First-principles data

HCOO(ads) → CO2(ads) + H(ads) on the Mo(110) surface; rev-vdW-DF2 (remark: not checked against measurements); energy of reaction with all species adsorbed separately: -0.12 eV
CH3C(CH2)C(CH2)(CH3)O(ads) → CH3C(CH)C(CH2)(CH3)O(ads) + H(ads) on the Ru(0001) surface; r²SCAN+rVV10//rev-vdW-DF2 (remark: not checked against measurements); energy of reaction with all species adsorbed separately: -0.45 eV
amorphous SiO2 with 4.1 OH per nm², reaction O-H* + SiH(NMe2)3 → O-SiH(NMe2)2* + HNMe2 (SiH(NMe2)3 = tris(dimethylamino)silane), 1.45 nm² cell; rev-vdW-DF2//r²SCAN+rVV10 (remark: not checked against measurements; one patch of a glass that a learned potential made; the slab has a lower form); energy change of reaction from isolated reactants to adsorbed products: -1.13 eV; ΔE_rxn (separated reactants → separated products): -0.92 eV; reaction energy for desorption of the gaseous product: 0.21 eV